Simulation summary

Calculations on bismuth triiodide (P-3) (+3.6% biaxial strain in (0001), no Poisson relaxation) with PBE+D3(BJ) yield a conduction-band effective mass of 0.68 m₀.
Calculations on SrAgSeBr (P4/nmm) with GGA-PBEsol yield a conduction-band effective mass of 0.17 m₀.
With DFT-LDA, we obtain for Al4P3As (I-42m) (+1% biaxial strain in the (001) plane) (remark: doubtful) a conduction-band effective mass of 0.30 m₀.
With r2SCAN+rVV10, we obtain for Li2CaGeO4 (I-42m) (-1.5% biaxial strain in the (001) plane) a conduction-band effective mass of 0.49 m₀.
With PBEsol+D3, we obtain for In2AlP3 (I-4m2) a conduction-band effective mass of 0.09 m₀.
With r2SCAN meta-GGA, we obtain for HfSn2GeO8 (Cmm2) a conduction-band effective mass of 0.30 m₀.
With r2SCAN meta-GGA, we obtain for scandium niobate (P-4m2) (lattice fixed to that of YNbO4) (remark: doubtful) a conduction-band effective mass of 0.69 m₀.
With GGA-PBEsol, we obtain for Cd2Zn2S3Se (P3m1) a conduction-band effective mass of 0.11 m₀.
Calculations on a two-dimensional structure of SnPtS2Se2 (uniaxial strain of +0.5% in the sheet plane, transverse to the shortest primitive vector) with GGA-PBEsol yield a conduction-band effective mass of 0.46 m₀.
Calculations on InGaAl6N8 (Pm) with r2SCAN meta-GGA yield a conduction-band effective mass of 0.29 m₀.
Calculations on LiHS (Pmc21) with PBE+D3(BJ) yield a conduction-band effective mass of 0.52 m₀.
Calculations on ordered Sc0.5Al0.5N (P4/mmm) (+1.6% biaxial strain in (110), no Poisson relaxation) with r2SCAN meta-GGA yield a conduction-band effective mass of 0.29 m₀.
With revTPSS, we obtain for sodium chromite (C2/m) (under biaxial strain of -4.5% in the (001) plane) (remark: doubtful) a conduction-band effective mass of 1.63 m₀.
With GLLB-SC, we obtain for a two-dimensional structure of Bi2Te2S (under an in-plane biaxial strain of +2%) a conduction-band effective mass of 0.11 m₀.
Calculations on YAl4BN6 (P3m1) (under 12 GPa pressure) with DFT-LDA (remark: doubtful) yield a conduction-band effective mass of 1.67 m₀.
Calculations on NASICON-type RbSn2P3O12 with r2SCAN meta-GGA yield a conduction-band effective mass of 0.52 m₀.
With GGA-PBEsol, we obtain for wurtzite AlP (P63mc) a conduction-band effective mass of 0.32 m₀.
Calculations on indium monosulfide (C2/m) with PBE+D3(BJ) yield a conduction-band effective mass of 0.27 m₀. As measured, InS (orthorhombic, Pnnm) has an electron mass of 0.4 m_e.
Calculations on gamma-magnesium hydride (Pbcn) (under biaxial strain of +1% in the (001) plane) with GGA-PBE (remark: doubtful) yield a conduction-band effective mass of 0.52 m₀.
Calculations on NbVO5 (Cm) (-1.2% biaxial strain in the (001) plane) with GGA-PBE yield a conduction-band effective mass of 1.52 m₀.
With PBE+U, we obtain for ScIn3O6 (R3) (lattice fixed to that of In3GaO6) a conduction-band effective mass of 0.29 m₀.
Calculations on ferroelectric lithium niobate (+3% biaxial strain in (11-20), no Poisson relaxation) with GLLB-SC yield a conduction-band effective mass of 1.51 m₀.
With r2SCAN meta-GGA, we obtain for Sc2GeSnO6 (R3) a conduction-band effective mass of 0.83 m₀.
With DFT-LDA, we obtain for In2Ga3P2As3 (Imm2) (remark: doubtful: the gap is so narrow that the bands may be inverted) a conduction-band effective mass of 0.03 m₀.
Calculations on In6GaAlN8 (P3m1) (-3% uniaxial strain along [0001]) with PBE+D4 yield a conduction-band effective mass of 0.07 m₀.
Calculations on KNaTaNbO6 (Pmmm) (under biaxial strain of -2.4% in the (100) plane) with vdW-DF yield a conduction-band effective mass of 0.40 m₀.
Calculations on W3MoSe8 (P-6m2) with GFN1-xTB (tight binding) (remark: doubtful) yield a conduction-band effective mass of 0.92 m₀.
Calculations on y-yttrium disilicate (uniaxial ε_[100] = +2%, ε⊥ = 0) with revPBE yield a conduction-band effective mass of 0.49 m₀.
With DFT-LDA, we obtain for Sn3MgO4 (P4mm) a conduction-band effective mass of 0.50 m₀.
With GGA-PBEsol, we obtain for Pb2AlNbO6 (P4/mmm) (remark: doubtful) a conduction-band effective mass of 0.41 m₀.
With DFT-LDA, we obtain for HgZn5Te6 (Cm) (-3% biaxial strain in the (100) plane, other dimensions held) a conduction-band effective mass of 0.07 m₀.
With rSCAN, we obtain for ScInAl2N4 (P3m1) (under biaxial strain of -1.5% in the (11-20) plane) a conduction-band effective mass of 0.31 m₀.